## gaseous ReCl4, name: rhenium tetrachloride
ωB97M-V//ωB97X-D3(BJ) results
Re 5d character of the vertically ionized orbital: 58 %
Cl 3p character of the vertically ionized orbital: 38 %
√⟨r²⟩ of the orbital emptied upon vertical ionization: 1.8 Å